{"compound": "MnFeNi6", "space_group": "P4/mmm", "system": "at 4 GPa", "method": "PBEsol", "total magnetic moment per atom [μB per atom]": 1.19}
{"compound": "Sr2RuFeO6", "space_group": "C2/m", "system": "+1% uniaxial strain along [100]", "method": "r2SCAN", "total magnetic moment per atom [μB per atom]": 0.80}
{"compound": "rhombohedral Co-Pd compound CoPd", "space_group": "R-3m, #166", "system": "at 12 GPa", "method": "PBEsol+SOC", "total magnetic moment per atom [μB per atom]": 1.06, "measured": "CoPd (phase not stated) at ambient pressure: saturation moment per atom 1.16 μB"}
{"compound": "trigonal Mn-Fe-Ni compound Mn2FeNi9", "space_group": "P-3m1, #164", "method": "HSE06", "total magnetic moment per atom [μB per atom]": 1.44}
{"compound": "Co2Ag2Sn3", "space_group": "Amm2", "method": "HSE03", "total magnetic moment per atom [μB per atom]": 0.48}
{"compound": "orthorhombic manganese selenide MnSe", "space_group": "Cmcm, #63", "system": "lattice parameters set to TiSe values", "method": "HSE06", "total magnetic moment per atom [μB per atom]": 2.50}
{"compound": "rhombohedral magnesium ruthenium iron oxide Mg2RuFeO6", "space_group": "R3, #146", "system": "R3 chemical order, 54% hetero-pairs", "method": "r2SCAN", "remark": "doubtful", "total magnetic moment per atom [μB per atom]": 0.80}
{"compound": "Fe2Co4Pd", "space_group": "R3m", "method": "r2SCAN", "total magnetic moment per atom [μB per atom]": 1.86}